Computed values

## the Σ21 (4-21)[11-2] symmetric tilt grain boundary in fluorite NiSi2
PBEsol + Landauer transport results
remark: the same calculation in r2SCAN missed its lab check on pure metals' clean boundaries
RA: 2.84 fΩ m²
mean electron reflectance: 62.3 %
Landauer conductance per unit area: 0.2195 ×10¹⁵ S/m²

## Cu(111) (fcc)/PdSi(010) (MnP-type) contact, bottom-to-top order, 24:4 surface-cell match, maximum strain 1.4%, 5° twist between close-packed rows of successive crystals
PBEsol + Landauer transport results
remark: the same calculation in r2SCAN missed its lab check on sharp joins of pure metals; an idealized interface
RA: 0.989 fΩ m²
R̄ (incident from bottom Cu): 63.4 %
⟨R⟩ from the top PdSi side: 17.1 %
Landauer conductance per unit area: 0.4068 ×10¹⁵ S/m²

## interface between fcc Cu(111) and hcp Ru(0001) with 14.9 interfacial oxygen atoms per nm², bottom-to-top order, 13:12 surface-cell match, maximum strain 1.4%, 16° twist between close-packed rows of successive crystals
r²SCAN + Landauer transport results
remark: this method missed its lab check on sharp joins of pure metals; an idealized interface
RA: 3.38 fΩ m²
R̄ (incident from bottom Cu): 78.1 %
average probability that an electron coming from the upper Ru is reflected: 86.0 %
Landauer conductance per unit area: 0.2427 ×10¹⁵ S/m²

## asymmetric Σ9 (771)/(-5-57) grain boundary in FCC Au with tilt axis [1-10]
PBEsol + Landauer transport results
remark: the same calculation in r2SCAN missed its lab check; a lower structure may exist; may depend on the cell's size
RA: 0.368 fΩ m²
average electron reflection coefficient, incident from the (771) grain: 26.5 %
average electron reflection coefficient, incident from the (-5-57) grain: 22.1 %
Landauer conductance per unit area: 0.6605 ×10¹⁵ S/m²

## asymmetric 35.4° grain boundary (1 -4 1)/(-11 -4 5) (Σ27) in bcc W
PBEsol + Landauer transport results
remark: the same calculation in r2SCAN missed its lab check; a form of nearly equal energy has another resistance
RA: 1.36 fΩ m²
average electron reflection coefficient, incident from the (1 -4 1) grain: 56.6 %
average electron reflection coefficient, incident from the (-11 -4 5) grain: 55.7 %
Landauer conductance per unit area: 0.4119 ×10¹⁵ S/m²

## Al-rich antiphase boundary on (1 0 0) with displacement vector 1/2[1 -1 0] in L12 Al3Sc
PBEsol + Landauer transport results
remark: the same calculation in r2SCAN missed its lab check on pure metals' clean boundaries
RA: 1.38 fΩ m²
mean electron reflectance: 44.5 %
Landauer conductance per unit area: 0.3232 ×10¹⁵ S/m²

## Ni substituting for Si at the asymmetric 104° grain boundary (2 -3 5)/(-1 0 -1) in MnP-type NiSi, lowest-energy configuration found, 6.33 antisites/nm²
LAK + Landauer transport results
remark: the same calculation in r2SCAN missed its lab check on pure metals' clean boundaries; may depend on the cell's size; may not be converged
RA: 2.82 fΩ m²
average electron reflection coefficient, incident from the (2 -3 5) grain: 61.3 %
average electron reflection coefficient, incident from the (-1 0 -1) grain: 64.0 %
Landauer conductance per unit area: 0.2223 ×10¹⁵ S/m²

## the hcp Ru(0001) / C49 HfSi2(001) junction, listed from the bottom up, matched at 17:4 surface cells, strained by up to 1.8%, each crystal's close-packed rows turned from the last one's by 11°
LAK + Landauer transport results
remark: the same calculation in r2SCAN missed its lab check on sharp joins of pure metals; an idealized interface; may not be converged
RA: 3.44 fΩ m²
R̄ (incident from bottom Ru): 88.1 %
⟨R⟩ from the top HfSi2 side: 51.6 %
Landauer conductance per unit area: 0.2029 ×10¹⁵ S/m²

## the (413) twin boundary in C11b MoSi2
PBEsol + Landauer transport results
remark: the same calculation in r2SCAN missed its lab check on pure metals' clean boundaries; sensitive to the cell, as the crystal has few channels
RA: 29.9 fΩ m²
mean electron reflectance: 80.0 %
Landauer conductance per unit area: 0.02673 ×10¹⁵ S/m²

## (21-31) twin boundary in WC-type WC
r²SCAN + Landauer transport results
remark: this method missed its lab check on pure metals' clean boundaries
RA: 11.6 fΩ m²
mean electron reflectance: 75.9 %
Landauer conductance per unit area: 0.06564 ×10¹⁵ S/m²

## the hcp Ru(0001) / Os2Al3-type Ru2Al3(110) junction, listed from the bottom up, matched at 15:3 surface cells, strained by up to 1.8%, each crystal's close-packed rows turned from the last one's by 25°
r²SCAN + Landauer transport results
remark: this method missed its lab check on sharp joins of pure metals; an idealized interface
RA: 1.92 fΩ m²
R̄ (incident from bottom Ru): 81.5 %
⟨R⟩ from the top Ru2Al3 side: 39.1 %
Landauer conductance per unit area: 0.3139 ×10¹⁵ S/m²

## bcc molybdenum (110) junction with an approximately 14 Å thick melt-quenched MoO2 film at the interface, mean of 3 small samples, listed from the bottom up, close-packed rows parallel
r²SCAN + Landauer transport results
remark: this method missed its lab check on sharp joins of pure metals; a learned potential made the glass
RA: 51.2 fΩ m²

## the C11b MoSi2(110) / 7 atomic planes of N-terminated rock-salt TiN(111) / C11b MoSi2(110) junction, listed from the bottom up, matched at 3:7:3 surface cells, strained by up to 0.8%, each crystal's close-packed rows turned from the last one's by 19° then 19°
PBEsol + Landauer transport results
remark: the same calculation in r2SCAN missed its lab check on sharp joins of pure metals; an idealized interface; sensitive to the cell, as the crystal has few channels
RA: 11.4 fΩ m²
mean electron reflectance: 58.1 %
Landauer conductance per unit area: 0.05108 ×10¹⁵ S/m²

## the Σ25 (430)[001] symmetric tilt grain boundary in CsCl-type IrAl
PBEsol+SOC + Landauer transport results
remark: the same calculation in r2SCAN missed its lab check on pure metals' clean boundaries; a lower structure may exist; may not be converged
RA: 5.10 fΩ m²
mean electron reflectance: 61.0 %
Landauer conductance per unit area: 0.1197 ×10¹⁵ S/m²

## [1-10] symmetric tilt grain boundary Σ9(114) in fcc iridium
PBEsol+SOC + Landauer transport results
remark: the same calculation in r2SCAN missed its lab check; a lower structure may exist
RA: 0.584 fΩ m²
mean electron reflectance: 53.2 %
Landauer conductance per unit area: 0.9111 ×10¹⁵ S/m²

## the Σ33 (118)[1-10] symmetric tilt grain boundary in fcc Al
r²SCAN + Landauer transport results
remark: this method missed its lab check
RA: 0.330 fΩ m²
mean electron reflectance: 32.5 %
Landauer conductance per unit area: 0.9847 ×10¹⁵ S/m²

## fcc Cu(111) / fluorite PtAl2(110) junction, bottom-to-top order, 14:3 surface-cell match, maximum strain 2.4%, 4° twist between close-packed rows of successive crystals
PBEsol+SOC + Landauer transport results
remark: the same calculation in r2SCAN missed its lab check on sharp joins of pure metals; an idealized interface
RA: 0.475 fΩ m²
R̄ (incident from bottom Cu): 41.2 %
⟨R⟩ from the top PtAl2 side: 21.4 %
Landauer conductance per unit area: 0.6582 ×10¹⁵ S/m²

## [001] symmetric tilt Σ13(510) boundary of fcc Cu
r²SCAN + Landauer transport results
remark: this method missed its lab check
RA: 0.111 fΩ m²
mean electron reflectance: 11.2 %
Landauer conductance per unit area: 1.003 ×10¹⁵ S/m²

## CsCl-type RhAl(110) with 3.2 O/nm² at its interface with another CsCl-type RhAl(110), bottom-up layer sequence, 0° between close-packed rows
PBEsol + Landauer transport results
remark: the same calculation in r2SCAN missed its lab check on sharp joins of pure metals; an idealized interface
RA: 3.40 fΩ m²
mean electron reflectance: 58.9 %
Landauer conductance per unit area: 0.1730 ×10¹⁵ S/m²

## the bcc W(110) / about 10 Å of melt-quenched Ti3SiN4 / bcc W(110) junction, the lowest in energy of 3 small samples, listed from the bottom up, close-packed rows parallel
PBEsol + Landauer transport results
remark: the same calculation in r2SCAN missed its lab check on sharp joins of pure metals; a learned potential made the glass
RA: 6.85 fΩ m²
mean electron reflectance: 85.9 %
Landauer conductance per unit area: 0.1254 ×10¹⁵ S/m²

## CsCl-type RuAl(110) on both sides of 7 atomic planes of Ti-terminated rock-salt TiN(111), bottom-up layer order, 6:10:6 surface meshes in the common cell, largest strain 1.6%, in-plane misorientation of close-packed rows 19° between layers 1 and 2 and 19° between layers 2 and 3
PBEsol + Landauer transport results
remark: the same calculation in r2SCAN missed its lab check on sharp joins of pure metals; an idealized interface
RA: 3.26 fΩ m²
mean electron reflectance: 81.7 %
Landauer conductance per unit area: 0.2503 ×10¹⁵ S/m²

## Si-terminated fluorite NiSi2(111) / 7 atomic planes of N-terminated rock-salt TaN(111) / Si-terminated fluorite NiSi2(111) junction, stack listed bottom to top, 3:4:3 surface unit cells, maximum strain 3%, twist between close-packed rows of successive crystals 30° then 30°, leads aligned
PBEsol + Landauer transport results
remark: the same calculation in r2SCAN missed its lab check on sharp joins of pure metals; an idealized interface
RA: 5.64 fΩ m²
mean electron reflectance: 80.6 %
Landauer conductance per unit area: 0.1431 ×10¹⁵ S/m²

## the Σ7 (321) twin boundary in B20 CoSi
LDA + Landauer transport results
remark: the same calculation in r2SCAN missed its lab check on pure metals' clean boundaries; sensitive to the cell, as the crystal has few channels; its magnetic state is unsure
RA: 29.0 fΩ m²
mean electron reflectance: 69.6 %
Landauer conductance per unit area: 0.02401 ×10¹⁵ S/m²

## hcp Ru(0001) / 7.2 F atoms per nm² / CsCl-type RuAl(110) junction, from bottom to top, 15:8 cell coincidence, strain no more than 2%, close-packed rows aligned
LDA + Landauer transport results
remark: the same calculation in r2SCAN missed its lab check on sharp joins of pure metals; an idealized interface; its magnetic state is unsure; a lower structure may exist
RA: 1.87 fΩ m²
R̄ (incident from bottom Ru): 76.2 %
⟨R⟩ from the top RuAl side: 71.0 %
Landauer conductance per unit area: 0.3947 ×10¹⁵ S/m²

## Σ29 (520)[001] symmetric tilt grain boundary in CsCl-type NiAl
PBEsol + Landauer transport results
remark: the same calculation in r2SCAN missed its lab check on pure metals' clean boundaries
RA: 0.783 fΩ m²
mean electron reflectance: 44.2 %
Landauer conductance per unit area: 0.5649 ×10¹⁵ S/m²

## fcc iridium(111) electrodes sandwiching roughly 15 Å of melt-quenched TaN, minimum-energy sample among 3 small ones, layers listed bottom up, close-packed directions aligned, leads in twin orientation
LAK + Landauer transport results
remark: the same calculation in r2SCAN missed its lab check on sharp joins of pure metals; a learned potential made the glass
RA: 7.18 fΩ m²
mean electron reflectance: 93.0 %
Landauer conductance per unit area: 0.1296 ×10¹⁵ S/m²

## asymmetric 77° grain boundary (3 -1 0)/(1 1 0) in δ-Ni2Si
r²SCAN + Landauer transport results
remark: this method missed its lab check on pure metals' clean boundaries; may depend on the cell's size; may not be converged
RA: 1.45 fΩ m²
average electron reflection coefficient, incident from the (3 -1 0) grain: 48.2 %
average electron reflection coefficient, incident from the (1 1 0) grain: 50.4 %
Landauer conductance per unit area: 0.3397 ×10¹⁵ S/m²

## the (40-45)[1-210] symmetric tilt grain boundary in hcp Ru
PBEsol + Landauer transport results
remark: the same calculation in r2SCAN missed its lab check
RA: 0.575 fΩ m²
mean electron reflectance: 48.9 %
Landauer conductance per unit area: 0.8495 ×10¹⁵ S/m²

## Σ13 (31-40)[0001] symmetric tilt grain boundary in hcp Hf
PBEsol + Landauer transport results
remark: the same calculation in r2SCAN missed its lab check; may depend on the cell's size
RA: 3.26 fΩ m²
mean electron reflectance: 63.1 %
Landauer conductance per unit area: 0.1934 ×10¹⁵ S/m²

## hcp Ru(0001) / C11b Re2Al(103) junction, from bottom to top, 18:6 cell coincidence, strain no more than 2.8%, close-packed rows aligned
LAK + Landauer transport results
remark: the same calculation in r2SCAN missed its lab check on sharp joins of pure metals; an idealized interface; a lower structure may exist
RA: 1.62 fΩ m²
R̄ (incident from bottom Ru): 78.4 %
⟨R⟩ from the top Re2Al side: 39.3 %
Landauer conductance per unit area: 0.3633 ×10¹⁵ S/m²

## Σ3 (22-1)/(001)[1-10] asymmetric tilt grain boundary in rock-salt TaC
LAK + Landauer transport results
remark: the same calculation in r2SCAN missed its lab check on pure metals' clean boundaries
RA: 1.89 fΩ m²
average electron reflection coefficient, incident from the (22-1) grain: 69.0 %
average electron reflection coefficient, incident from the (001) grain: 63.0 %
Landauer conductance per unit area: 0.3494 ×10¹⁵ S/m²

## interface between NaCl-type TaC(001) and fcc Cu(111), bottom-to-top order, 5:9 surface-cell match, maximum strain 1%, 16° twist between close-packed rows of successive crystals
LAK + Landauer transport results
remark: the same calculation in r2SCAN missed its lab check on sharp joins of pure metals; an idealized interface
RA: 1.36 fΩ m²
average electron reflection probability R from the lower TaC side: 54.6 %
average probability that an electron coming from the upper Cu is reflected: 61.7 %
Landauer conductance per unit area: 0.4264 ×10¹⁵ S/m²